1. CSi$_5$ in C222, under biaxial strain of +4.5% in the (010) plane: PET-OMat-S (machine-learned potential) V/N 17.3 Å³/atom
2. W$_2$Mo$_2$Se$_3$Te$_5$ in P3m1: optB88-vdW computed energy gap 0.58 eV